Calculated properties

- reaction Sc(Me-amd)Cp2(g) + 23/4 [AlH(CH3)2]2(g) → Al3Sc(s) + 12/5 AlCp(g) + 61/10 Al(CH3)3(g) + 2 HCN(g) + 59/10 H2(g) + 47/10 CH4(g), Me-amd: N,N'-dimethylacetamidinate: RPBE//rev-vdW-DF2 (remark: this method missed its lab check, putting depositions too far uphill) electronic reaction energy 6.68 eV, reaction free energy with each gas at 1 bar (200 °C) -3.23 eV, reaction free energy with each gas at 1 bar (300 °C) -5.10 eV, reaction free energy with each gas at 1 bar (400 °C) -6.97 eV
- wurtzite-type GaN with scandium substituted on 41.7% of the cation sites, (0001) film with εxx = εyy = -2% in the film plane, one Ga₂₈Sc₂₀N₄₈ SQS supercell, all dipoles reversed together via the layered hexagonal structure: r2SCAN+rVV10 (remark: not checked against measurements) switching barrier 389.4 meV per formula unit, energy of the reversed state relative to the start, with the dopants left in place -1.5 meV per formula unit
- diamond (C), substitutional Sb (Sb_C), defect charge +1, carrier-phonon scattering not included: PBEsol (partly with r2SCAN force constants) + T-matrix and Boltzmann transport (remark: the same calculation in r2SCAN missed its lab check on dopants that give free carriers; from a small supercell, whose images affect the defect strongly) lattice thermal conductivity at 300 K (1e17 defects/cm³) 2280 W/(m K), lattice thermal conductivity at 300 K (1e18 defects/cm³) 2100 W/(m K), lattice thermal conductivity at 300 K (1e19 defects/cm³) 1420 W/(m K), lattice thermal conductivity at 300 K (1e20 defects/cm³) 466 W/(m K)
- gas-phase dissociative ionization e⁻ + Mo(NtBu)(OH) → Mo(OH)⁺ + NtBu + 2 e⁻: ωB97M-V//ωB97X-D3(BJ) (remark: not checked against measurements) thermochemical threshold energy at 0 K 12.13 eV
- the reaction SiClN(C(CH3)(NCH3))(CH3)* → Me-amd* + SiCl* on Ni-terminated δ-Ni2Si(100) (axes b < a < c), Me-amd: N,N'-dimethylacetamidinate: harmonic transition-state theory on r2SCAN+rVV10//rev-vdW-DF2 (remark: the same calculation in rev-vdW-DF2 missed its lab check on barriers) log10 of the forward rate constant in s⁻¹ (200 °C) 4.9, log10 of the forward rate constant in s⁻¹ (300 °C) 6.2, log10 of the forward rate constant in s⁻¹ (400 °C) 7.1, log10 of the backward rate constant in s⁻¹ (300 °C, per site at unit coverages) 10.0
- amorphous InGaZnO_x (In/Ga/Zn molar ratio 2/1/1), O atom (bonded to 2 In, 1 Ga and 1 Zn at 1.87 to 2.24 Å), melt-quench model no. 7, without defects: r2SCAN (remark: such values missed their lab check; a learned potential made the glass) quadrupole coupling C_Q of ¹⁷O -2.68 MHz, field-gradient asymmetry η 0.89
- Ti2N [P42/mnm], Mo on Ti's site: r2SCAN (remark: not checked against measurements) solution energy (against bulk Mo and bulk Ti) 1.37 eV
- wurtzite GaN with Sc on 45.8% of the cation sites, stress-free, one quasi-random Ga26Sc22N48 cell: LDA (remark: not checked against measurements) longitudinal sound speed along c at open circuit 6.64 km/s
- organosilica glass (SiCOH) with Si:CH3 = 3:2 (model composition Si₂₇C₁₈O₄₅H₅₄), reaction Si-CH3 + HF → Si-F + CH4 of one molecule with one Si-CH3 bond, transition-state geometry for breaking one typical 1.84 Å bond joining the target Si (neighbors: 3 O, 1 C) to the leaving C (neighbors: 3 H, 1 Si, angles to this bond 110°, 111° and 111°): r2SCAN+rVV10 (remark: the glass is a bond-switching model) Bader charge of the attacked Si 3.20 e, Bader charge of the leaving C -0.73 e, Bader charge of the molecule's F -0.79 e, Bader charge of the transferred H 0.47 e
- Mg_Al at the 180° domain wall parallel to (101̄0) in hexagonal wurtzite AlN, IDB* zigzag inversion boundary, net charge -1 on the defect, defect density on the wall 1 per 93 Å²: HSE06 on r2SCAN+rVV10 geometries (remark: not checked against measurements; uncorrected for its images' field, which can attract the wall) binding energy to the wall (positive if they attract) 0.083 eV, size of its energy difference between the two domains 0.000 eV
- SiO2 on Si(001) (model 3), O atom (bonded to 2 Si at 1.62 to 1.63 Å with an angle of 148°; 3.0 Å from the defect's centre; 1.1 Å into the amorphous SiO2 from the interface) at a Si dangling bond (backed by three Si, a model of the Pb1 centre) with added F (charge 0; 0.2 Å into the Si from the interface) in a stack: r2SCAN ΔSCF on HSE06 geometries (remark: atoms' shifts narrowly missed their lab check; one small model of the interface) core-level O 1s binding-energy shift (relative to the same atom without the defect) -0.08 eV
- gas-phase reaction AlH2(OMe) → AlH3 + HCHO: transition-state theory on CCSD(T)//PBE0-D3(BJ) (remark: not checked against measurements; the saddle lies below the separated products) log10 of the high-pressure rate constant in s⁻¹ (200 °C) -7.7, log10 of the high-pressure rate constant in s⁻¹ (300 °C) -4.0, log10 of the high-pressure rate constant in s⁻¹ (400 °C) -1.4
- (110) face of bare molybdenum, ordered monolayer of the alkyne C8H6 (R-C≡CH → RCC* + ½ H2, R = phenyl), grafting density 4.09 molecules/nm², 2 per simulation cell: rev-vdW-DF2 (remark: not checked against measurements) reaction energy per molecule (from the uncoated surface and the gas, negative if favourable) -3.71 eV, reaction energy per area (from the uncoated surface and the gas, negative if favourable) -15.2 eV/nm², work function of the uncoated surface 4.84 eV
- NH₂/NH-terminated amorphous Si₃N₄ (4.3 NH₂/nm², 4.3 NH/nm²), reaction [C5H7O2]* + Hf(NO3)4 → NO3* + [C5H7O2]Hf(NO3)3 at a full inhibitor layer of acetylacetone (enol) (bound by Hacac + NH2* → C5H7O2* + NH3; 3.4 per nm²), supercell area of 1.16 nm²: r2SCAN+rVV10 (remark: not checked against measurements; its edge-sharing tetrahedra may be unusually reactive; one patch of a glass that a learned potential made; the slab has a lower form) reaction energy (from the separated reactants to the adsorbed products) -0.69 eV, reaction energy (from the separated reactants to the separated products) -0.65 eV
- gaseous ZrFCl2, name: dichlorofluorozirconium: ωB97M-V without VV10//ωB97X-D3(BJ) dipole moment 0.26 D
- Ga-Zn-O in the amorphous phase (Ga:Zn at. ratio 1:1), Ga atom (bonded to 4 O; 2.14 Å from the defect) at an O vacancy (charge 0; the missing O was bonded to 2 Ga and 1 Zn; nearest metals Ga at 1.4 Å, Zn at 1.8 Å, Ga at 2.1 Å, Ga at 3.3 Å and Zn at 3.3 Å): HSE06 on r2SCAN geometries (remark: such values missed their lab check; a learned potential made the glass) quadrupole coupling C_Q of ⁷¹Ga 22.6 MHz
- amorphous InGaZnO_x (In/Ga/Zn molar ratio 2/1/2), Zn atom (with a share of the trapped electrons; neighbours O at 1.92, 1.97 and 2.08 Å; nearest metal Zn at 2.41 Å; 2.92 Å from the defect) at an O vacancy holding one H (charge -1; as H on metal; the missing O was bonded to 2 In and 2 Zn; nearest metals In at 2.2 Å, In at 2.2 Å, Zn at 2.5 Å, Zn at 2.9 Å and Zn at 3.0 Å): LAK on r2SCAN geometries (remark: such values missed their lab check; a learned potential made the glass; it may ionize in a larger cell; metals trap two of the electrons, and in HSE06 such forms are almost never as stable as charge +1; includes a lasting rearrangement of the glass) quadrupole coupling C_Q of ⁶⁷Zn -23.6 MHz, field-gradient asymmetry η 0.40
- Si(OEt)4 adsorbed on bare cubic TaN(100), distorted, intact molecule, surface coverage 0.65 nm^-2: r2SCAN+rVV10 (remark: the thin slab distorts; the surface is metastable, as it has a lower form) deformation energy of the surface 0.42 eV, deformation energy of the adsorbate 3.77 eV, interaction energy of the deformed adsorbate and surface -7.61 eV, nonlocal dispersion term of the adsorption energy -1.04 eV
- Ru(acac)3* + O* → Ru(CH₃C(O)CHC(CH₂)O)(acac)2* + OH* on Ru(101̄5), acac: acetylacetonate: rev-vdW-DF2 (remark: this method puts whole depositions too far uphill) reaction energy (each species adsorbed separately) -0.42 eV
- gas-phase reaction ZnH(NHtBu) → ZnH(NH2) + Me2C=CH2: transition-state theory on ωB97M(2)//PBE0-D3(BJ) (remark: not checked against measurements) log10 of the high-pressure rate constant in s⁻¹ (200 °C) -17.7, log10 of the high-pressure rate constant in s⁻¹ (300 °C) -12.2, log10 of the high-pressure rate constant in s⁻¹ (400 °C) -8.4
- Σ17 (530)[001] symmetric tilt grain boundary in CsCl-type IrAl: r2SCAN shortest Al-Al distance 2.54 Å, shortest Al-Ir distance 2.46 Å, shortest Ir-Ir distance 2.70 Å
- amorphous AlOF, reaction AlCl2* + F* + SiCl4(g) → AlCl3* + SiFCl3(g) at a top Al atom (originally bonded to 4 F and 2 O), in a rebuilt form of the surface, 1.39 nm² cell: HSE06-D3(BJ)//r2SCAN+rVV10 (remark: not checked against measurements; a state may be metastable; one site of one small amorphous model) reaction energy of the ligand's uptake 0.19 eV
- amorphous In₂O₃ (a-In₂O₃), nearest metal to an H on metal at an O vacancy holding two H (charge 0): LAK on r2SCAN geometries (remark: such values missed their lab check, which had only other elements; a learned potential made the glass; some sites aren't minima in HSE06; some sites include a lasting rearrangement of the glass) size of the quadrupole coupling C_Q of ¹¹⁵In (mean over 8 sites where that is In) 266 MHz, size of the quadrupole coupling C_Q of ¹¹⁵In (lowest of 8 sites where that is In) 137 MHz, size of the quadrupole coupling C_Q of ¹¹⁵In (highest of 8 sites where that is In) 458 MHz, scatter (1σ) of the size of the quadrupole coupling C_Q of ¹¹⁵In (over 8 sites where that is In) 95 MHz
- gas-phase AsH₂⁺ production via e⁻ + AsH₂(NH₂) → AsH₂⁺ + NH₂ + 2e⁻: r2SCAN-D4//ωB97X-D3(BJ) (remark: not checked against measurements) thermochemical threshold energy at 0 K 12.17 eV